Calculated properties

According to TASK on r2SCAN geometries, InGaZnO$_{4}$ (R3m) containing 3.1×10²¹ cm⁻³ of Al_Ga defects (25% of Ga sites) (crystalline, Ga and Zn in distinct layers, ordered neutral dopants, lattice constants fixed at pristine r2SCAN values, SOC neglected) (remark: not checked against measurements) has a host-core-aligned shift of the valence band maximum (VBM) with doping of -0.013 eV, a fraction of spectral weight preserved at the valence band edge of 99 %, an Al character of the VBM of 0.1 %, a host-core-aligned shift of the conduction band minimum (CBM) with doping of 0.149 eV, an unfolded spectral weight of the conduction band minimum of 99 % and an aluminum character of the conduction band edge of 1.9 %.
According to HSE06 on r2SCAN geometries, β-Ga$_{2}$O$_{3}$ (space group C2/m) doped with 9.5×10²⁰ cm⁻³ Hf substituting for 2.5% of the Ga (periodic supercell, dopant charge state q = 0, site next to 6 O, undoped r2SCAN cell parameters, SOC not included) (remark: not checked against measurements) has a host-core-aligned shift of the valence band maximum (VBM) with doping of -0.038 eV, a fraction of spectral weight preserved at the valence band edge of 96 %, a Hf character of the VBM of 0.0 %, a host-core-aligned shift of the conduction band minimum (CBM) with doping of -0.069 eV, an unfolded spectral weight of the conduction band minimum of 99 % and a hafnium character of the conduction band edge of 0.7 %.
According to LAK on r2SCAN geometries, beta-Ga$_{2}$O$_{3}$ (C2/m) containing 1.6×10²¹ selenium atoms per cubic centimeter in place of 2.78% of its oxygen atoms (periodic array of neutral dopants, site beside 3 Ga (1 of them tetrahedral), at the undoped r2SCAN lattice, no spin-orbit coupling) (remark: not checked against measurements) has a host-core-aligned shift of the valence band maximum (VBM) with doping of -0.126 eV, a fraction of spectral weight preserved at the valence band edge of 70 %, a Se character of the VBM of 2.4 %, a host-core-aligned shift of the conduction band minimum (CBM) with doping of 0.153 eV, an unfolded spectral weight of the conduction band minimum of 95 % and a selenium character of the conduction band edge of 1.6 %.
At the r2SCAN on r2SCAN+rVV10 geometries level, 2H-MoSe$_{2}$:As (P63/mmc, [As] = 6.7×10²⁰ cm⁻³, 2.08% of Se sites) (non-SOC calculation, bulk layered phase, ordered array of charge-neutral dopants, undoped lattice constants from r2SCAN+rVV10) (remark: not checked against measurements) shows a host-core-aligned shift of the valence band maximum (VBM) with doping of 0.081 eV, a fraction of spectral weight preserved at the valence band edge of 94 %, an As character of the VBM of 3.2 %, a host-core-aligned shift of the conduction band minimum (CBM) with doping of 0.027 eV, an unfolded spectral weight of the conduction band minimum of 98 % and an arsenic character of the conduction band edge of 0.1 %.